O vacancy close to the interface between SiO2 and 4H-SiC(1-100), layer: amorphous SiO2, distance from interface 1: 0.4 Å, bonded atoms: 2 Si / hybrid DFT (HSE06) (remark: one site in one model; a metastable level; this method missed its lab check) / E(+1/0) − E_V, with E_V of amorphous SiO2: 2.28 eV / depth of the (+1/0) defect level below the conduction band edge of amorphous SiO2: 5.20 eV